First-principles data

BiMgRaH (P3m1, #156)
functional: r²SCAN+rVV10
electric field gradient Vzz at Bi: -13.0 ×10²¹ V/m²
EFG asymmetry parameter η at the Bi site: 0.00
magnitude of e²qQ/h at the Bi site: 133 MHz
highest NQR transition frequency for Bi: 22.1 MHz
electric field gradient Vzz at H: 0.26 ×10²¹ V/m²
EFG asymmetry parameter η at the H site: 0.00

EuCuP (P63/mmc)
functional: r2SCAN meta-GGA
bulk elastic modulus: 80 GPa

Fr2TlTaO4 (Imm2)
functional: r²SCAN+rVV10
volume: 24.6 Å3/atom

Cu5Sb (Cmmm, #65)
functional: r2SCAN meta-GGA
free-carrier plasma energy without interband screening: 7.41 eV
minimum Drude plasma frequency over polarization directions: 7.12 eV
lowest-energy plasmon: 15.87 eV
localized surface plasmon resonance quality factor −ε1/ε2 at 633 nm: 0.60
fraction of incident sunlight absorbed by an opaque specimen: 29 %
visible light transmission (VLT) through a 10 nm film: 29 %